Calculated properties

* P1 Pd1 Sr1 [P6_3/mmc, hexagonal]: r²SCAN superconducting gap 0.11 meV, gap spread 100 %, London penetration depth 50 nm, coherence length 860 nm, Sommerfeld coefficient with phonon enhancement 4.7 mJ/(K² mol of formula units), states of both spins at Fermi level 0.45 per eV per atom